Computed values

S (C2/c), +1.5% biaxial strain in the (100) plane, other dimensions held / HSE06+D3 / mean distance to the closest neighbouring atom: 2.028 Å / shortest S–neighbor distance in the first coordination shell: 2.021 Å / longest S bond length in the first coordination shell: 2.055 Å
NbW₂Co₄ (I4mm) / DFT (r2SCAN) / formation energy per atom: 0.2 eV/atom
VGeO₄ (Pmmm) / DFT (r2SCAN) / theoretical density: 5.429 g/cc / mean distance to the closest neighbouring atom: 1.891 Å
MnPtZn₂ (I4/mmm), pressurized to 3 GPa / DFT (r2SCAN) / bulk elastic modulus: 160 GPa
Ir6NiRu (Cmmm), +2.4% biaxial strain in the (001) plane / OFR2 (remark: doubtful: the average over energy may be far from the value at the Fermi level itself, and can even change the other way) / DOS near EF (about ±0.2 eV): 1.171 states/eV per atom
Cd₄Ag₄Bi₃Sb (I4mm) / DFT (r2SCAN) / DOS near EF (about ±0.4 eV): 0.312 states/eV per atom / polycrystalline shear modulus in the Voigt-Reuss-Hill approximation: 9.57 GPa / VRH Young's modulus: 27.24 GPa / C11: 62.37 GPa / C12: 54.90 GPa / C13: 54.94 GPa
fcc Ar (Fm3̄m), +1.6% (111) biaxial strain, out-of-plane dimension fixed / SCAN+rVV10 / energy relative to the unstrained structure: -0.762 meV/atom / average in-plane normal stress (+ tensile, − compressive): 0.208 GPa
Sr₂CaSnO (P4/mmm) / MS1 / cell volume per atom: 26 Å³/atom
TiTaO₄ (I4̄m2), +1.6% (001) biaxial strain, out-of-plane dimension fixed / DFT (r2SCAN) / DOS near EF (about ±0.2 eV): 0.308 states/eV per atom / spin polarization around the Fermi energy: 77.88 % / largest atomic spin magnetic moment: 0.697 μ_B / energy relative to the unstrained structure: 8.682 meV/atom / average in-plane normal stress (+ tensile, − compressive): 7.250 GPa
Cs₂HfBr₅I (I4mm), +2% (110) biaxial strain / hybrid DFT (HSE06) / unit-cell edge length a: 7.997 Å / c: 11.51 Å / theoretical density: 4.382 g/cc / mean distance to the closest neighbouring atom: 2.943 Å / shortest Cs–neighbor distance in the first coordination shell: 3.998 Å / longest Cs bond length in the first coordination shell: 4.086 Å
C₁₄H₁₈Br₂At₂N₂ (P1̄), pressurized to 3 GPa / DFT (r2SCAN) / unit-cell edge length a: 6.980 Å / b: 7.878 Å / c: 8.747 Å / theoretical density: 3.280 g/cc / mean distance to the closest neighbouring atom: 1.287 Å / shortest C–neighbor distance in the first coordination shell: 1.078 Å
Ta₅Mn (Cmmm), -3% (001) biaxial strain / DFT (r2SCAN) / DOS near EF (about ±0.2 eV): 0.937 states/eV per atom / energy relative to the unstrained structure: 29.89 meV/atom / average in-plane normal stress (+ tensile, − compressive): -9.860 GPa
Co₂PtNi (Amm2) / PBEsol+DMFT / largest long-lived d-shell local moment in the paramagnetic state: 1.092 μ_B / largest unscreened (instantaneous) d-shell local moment: 1.714 μ_B / effective mass enhancement: 2.377
Sc₄SbTeSeS (P2/m) / DFT-LDA (remark: doubtful: it includes the strain energy of another functional's geometry) / formation energy per atom: -1.6 eV/atom
MnNi₃Pd (I4mm) / MACE-MPA-0 (machine-learned potential) / formation energy per atom: 0.0 eV/atom
YHCl2 (P63/mmc), +1% uniaxial strain along [1-100], other dimensions held / r²SCAN+D3(BJ) / mean distance to the closest neighbouring atom: 2.467 Å / shortest Y–neighbor distance in the first coordination shell: 2.159 Å / longest Y bond length in the first coordination shell: 2.172 Å
BeTe (F-43m) / LDA+SOC / hole effective mass mh* harmonically averaged over directions: 0.248 mₑ
Cs₂Te₃ (Cmc2₁), -2% uniaxial deformation along [100] / DFT (PBEsol) / calculated bandgap: 0.5 eV
YIrFeB₂ (I4̄m2) / DFT (r2SCAN) / calculated bandgap: 0.0 eV
Ta₄Ni (I4/m) / DFT (r2SCAN) / theoretical density: 15.59 g/cc / mean distance to the closest neighbouring atom: 2.750 Å / unit-cell edge length a: 7.097 Å / c: 3.309 Å / mean distance d_avg of the 8 nearest atoms from the Ni site: 2.750 Å
CaSiF₆ (R3̄), -1% uniaxial deformation along [0001] / hybrid DFT (HSE06) / calculated bandgap: 9.8 eV
NiCu₃Al (I4mm), pressurized to 7.5 GPa / hybrid DFT (HSE06) / calculated bandgap: 0.0 eV
Na₂TeCl₄Br₂ (I4/mmm) / DFT (PBEsol) (remark: doubtful) / hole effective mass mh* harmonically averaged over directions: 1.387 mₑ
Rb2TeCl4Br2 (I4/mmm) / DFT (r2SCAN) / cell volume per atom: 32 Å³/atom